Ge on Si's site near the interface of SiO2 on Si0.75Ge0.25(110) strained to Si, site in the amorphous SiO2 film, 5.0 Å off interface 1, CN = 4 (O) | HISS (remark: one site in one model; shallow levels aren't counted) | charge state stable throughout the band gap of Si0.75Ge0.25: 0.00 e